HSE06 hybrid DFT gives rhombohedral B1 N2 Sc1 [R3m, No. 160] a theoretical band gap Eg of 3.65 eV. AM05 gives monoclinic N1 Ti1 W1 [Cm, No. 8] (-0.75% biaxial strain parallel to (001)) a D(E) averaged from about 0.2 eV below to about 0.2 eV above EF of 0.361 states/eV per atom, a strain-induced change in total energy of 2.039 meV per atom and a mean biaxial stress (tension positive) of -3.737 GPa. GGA-PBE predicts that Pr3Fe6Ge2 [Im-3m] has a formation energy of -0.13 eV/atom. r2SCAN meta-GGA predicts that trigonal Ag1 Br2 Na1 [P3m1, No. 156] (fixed NaAgCl2 cell) has an effective mass of electrons of 0.30 m0. WC gives cubic Cu1 Se4 V2 [Fd-3m, No. 227] a cell volume per atom of 20.0 Å³ per atom. GGA-PBE gives trigonal La1 O6 Sc2 Y1 [P-3m1, No. 164] (+1.5% biaxial strain parallel to (0001)) a theoretical smallest valence-to-conduction band gap at the same k-point of 3.344 eV. MACE-MPA-0 (machine-learned potential) gives rhombohedral C1 N4 Ti3 V2 [R-3m, No. 166] an elastic stiffness c44 of 154.7 GPa. GGA-PBE predicts that trigonal C1 N2 Ti2 V1 [P-3m1, No. 164] (ε_[0001] = -0.8%, uniaxial) (remark: doubtful) has a ⟨ε⊥⟩ of 0.198 %.